Simulation summary

Crystal  Space group  Case  Theory  Remark  Result  observed
ordered Ga0.875Al0.125P  Pm, no. 6  neutral P-site vacancy (site 4 of 6), supercell size: 32 atoms  LDA  doubtful: the moment doesn't fit the electron count, so bands are partly filled on this k-mesh  net spin magnetisation per cell 0.746 μB; maximum site-projected spin moment 0.087 μB  -
MoTaHf2Si2(110) slab  Pmc2_1, no. 26  9.7 Å thick film  vdW-DF-cx  doubtful: it includes the strain energy of another functional's geometry  surface energy σ 3.26 J m-2  -
Ni2Co3Fe(100) slab  C2/m, no. 12  10.4 Å thick film  PBEsol  -  magnetic moment 1.50 μB per atom  -
iron disilicide  P4/mmm, no. 123  Ru atom occupying a Fe lattice site, 1 out of 8  LDA  -  substitution energy 0.52 eV  -
RhLaSr2(11-20) slab  R3m, no. 160  4.1 Å thick film  HSE06  doubtful: the cells may differ in a second way, such as a distortion that only some of them made, so their differences needn't come from the stated change  D(E) averaged from about 0.2 eV below to about 0.2 eV above EF 1.041 states/eV per atom  -
BiPd4As3(010) slab  Imm2, no. 44  18.0 Å thick film  PBEsol  -  surface energy σ 1.17 J m-2  -
AlLaS3  R-3c, no. 167  -  HSE06  -  volume 20.3 Å3/atom  -
SnAg4Au(110) slab  Amm2, no. 38  7.7 Å thick film  PBEsol  doubtful: the cells may differ in a second way, such as a distortion that only some of them made, so their differences needn't come from the stated change  E_vac − EF 4.58 eV  -
Sn3PtSr3  P-1, no. 2  -  PBEsol  -  D(E) averaged from about 0.4 eV below to about 0.4 eV above EF 0.449 states/eV per atom  -
CrInScF6  C2, no. 5  -  r2SCAN+rVV10  doubtful  electron effective mass 3.23 m_0  -
Ti9Ge2Te16  C2/m  middle pair  rVV10  -  D(E) averaged from about 0.4 eV below to about 0.4 eV above EF 0.595 states/eV per atom; energy of the pair relative to the two isolated defects 0.045 eV  -
AlAg3Au4  P4/mmm, no. 123  neutral Al-site vacancy, supercell size: 32 atoms  r2SCAN+D4  -  D(E) averaged from about 0.4 eV below to about 0.4 eV above EF 0.264 states/eV per atom  -
SnTeS4  C2/m  sheet, 1 layer  HSE06+D3  -  cleavage energy 0.21 J m-2  -
chalcopyrite copper aluminum selenide  -  Br atom occupying a Se lattice site, 1 out of 16  HSE06  -  computed maximum gap around the Fermi energy 1.531 eV; computed energy separation between the highest filled and lowest empty states 0.000 eV  undoped CuAlSe2 (I-42d): band gap = 2.67 eV (direct)
Pt3Fe  P4/mmm, no. 123  Cr atom occupying a Pt lattice site (site 2 of 2), 1 out of 24  r2SCAN  doubtful: the run may have ended in a false, metastable or unconverged electronic or spin state  lattice parameter a 3.909 Å; c-axis length 3.828 Å; mean dopant–neighbour distance over the 12 closest atoms 2.732 Å; atomic volume change ΔΩ/Ω0 -0.171 %  -
Sc3Si5  P1, no. 1  neutral Si-site vacancy (8-fold site), supercell size: 32 atoms  SCAN+rVV10  -  D(E) averaged from about 0.4 eV below to about 0.4 eV above EF 0.349 states/eV per atom  -